Computed values

r2SCAN meta-GGA predicts that CeMgHg2 (#225) (remark: the magnetic order is undecided) has a maximum atomic magnetic moment μ_max of 1.01 Bohr magnetons, a saturation magnetization of 0.12 T, a Fermi-level spin polarization magnitude of 28 % and a lowest energy among non-FM spin configurations, referenced to FM of 0.0 meV per magnetic atom. r2SCAN meta-GGA gives CeNiAl2 (Cmcm) (remark: the magnetic order is undecided) a maximum atomic magnetic moment μ_max of 0.91 Bohr magnetons, a saturation magnetization of 0.00 T, a Fermi-level spin polarization magnitude of 0.0 % and a lowest energy among non-FM spin configurations, referenced to FM of -2 meV per magnetic atom. r2SCAN meta-GGA gives NaNiH3 (Pm-3m) a maximum atomic magnetic moment μ_max of 0.84 Bohr magnetons, a saturation magnetization of 0.00 T and a lowest energy among non-FM spin configurations, referenced to FM of -70 meV per magnetic atom. r2SCAN meta-GGA gives CeIn (#47) a maximum atomic magnetic moment μ_max of 1.21 Bohr magnetons, a saturation magnetization of 0.00 T, a Fermi-level spin polarization magnitude of 0.0 % and a lowest energy among non-FM spin configurations, referenced to FM of -10 meV per magnetic atom.